First-principles data

PtRb2P2 (Cmcm) by PBE -> density 4.74 g/cm³, energy above competing phases -105 meV/atom, cohesive energy 3.35 eV/atom
Sr2H3Br (P-3m1) by r2SCAN+rVV10 -> density 4.03 g/cm³, energy above competing phases 6 meV/atom, cohesive energy 3.22 eV/atom
FeCl3 (Pnma) by r2SCAN+rVV10 -> density 2.86 g/cm³, energy above competing phases 43 meV/atom, cohesive energy 3.33 eV/atom [experimental value: FeCl3 (R-3): density 2.898 g/cm³ (298 K), cohesive energy 3.05 eV per atom (heats of formation)]
Bi4PbIn4 (P3m1) by r²SCAN -> density 7.11 g/cm³, energy above competing phases 27 meV/atom, cohesive energy 2.44 eV/atom, states at Fermi level 0.07 per eV per atom
FeSbO3 (Pcca) by r²SCAN -> density 5.42 g/cm³, energy above competing phases 43 meV/atom, cohesive energy 4.65 eV/atom
Cu3Y4O4Se4 (P-42m) by PBE -> density 5.85 g/cm³, energy above competing phases 31 meV/atom, cohesive energy 5.44 eV/atom, states at Fermi level 0.36 per eV per atom
cubic Laves phase Fe2Zr by PBE -> density 7.76 g/cm³, energy above competing phases -105 meV/atom, cohesive energy 5.64 eV/atom, states at Fermi level 0.71 per eV per atom [experimental value: density 7.7 g/cm³]
CaUF5 (P212121) by r²SCAN -> density 6.16 g/cm³, energy above competing phases 94 meV/atom, cohesive energy 5.72 eV/atom